DFT-PBEsol gives TiSi3O8 (Fmm2) (remark: doubtful) a mean electron mass of 5.79 electron masses. DFT-PBE gives scandium indium aluminum nitride (ScInAl$_{2}$N$_{4}$) (P1) (56% unlike-species pairs, P1 ordering) a theoretical band gap of 2.16 eV. SevenNet-0 (machine-learned potential) predicts that MgZnSc4O8 (F-43m) has a shear modulus (Hill average) of 62.88 GPa, a Young's modulus (Hill average) of 164.1 GPa, an elastic constant C11 of 205.3 GPa, an elastic constant C12 of 107.8 GPa, an elastic constant C44 of 74.58 GPa and a Poisson's ratio (Hill average) of 0.305. DFT-HSE06 gives O2-type lithium cobalt oxide ((0001) biaxial strain, ε = -0.75%) a theoretical smallest direct gap of 4.269 eV.